Calculated properties

1. orthorhombic Fe3 Ni4 Pd2 Pt3 (space group Pmm2), Mn_Ni (site 4 of 4), 25% Mn substitution: WC DOS within ~0.4 eV of EF 0.975 states/eV per atom, spin polarization ratio near the Fermi energy -43.43 %, total magnetic moment per cell 16.39 Bohr magnetons, maximum atom-resolved spin moment 3.489 Bohr magnetons
2. orthorhombic Hg1 Li1 Te1 (space group Pnma): PBEsol DOS within ~0.4 eV of EF 0.288 states/eV per atom
3. ZrTiN2 (space group R-3m), Hf substituting for Zr, 25% Hf: PBE DOS within ~0.4 eV of EF 0.378 states/eV per atom
4. tetragonal Al2 Pd3 (space group I4/mmm), V_Pd^{0} (14-fold site), 25 atoms per supercell: PBEsol DOS within ~0.4 eV of EF 0.339 states/eV per atom
5. 211 MAX phase Ti2AlC: LDA DOS within ~0.4 eV of EF 0.414 states/eV per atom
6. tetragonal Bi1 O2 Y2 (space group I4/mmm), -0.75% biaxial strain in the (001) plane, indexed on the ordered cell: PBE DOS within ~0.4 eV of EF 0.118 states/eV per atom
7. tetragonal K1 La1 O4 Ru1 (space group I4mm), N_O (next to 1 Ru), doped with 12.5% nitrogen and biaxially strained by +3% in the (001) plane: PBE DOS within ~0.4 eV of EF 0.782 states/eV per atom
8. hexagonal Mo1 Nb1 S2 Se2 (space group P-6m2): rev-vdW-DF2 (remark: doubtful) DOS within ~0.4 eV of EF 0.423 states/eV per atom